Computed values

* CuMn2O3 (Cm, monoclinic): r²SCAN+U magnetization M 0.00 μ_B/atom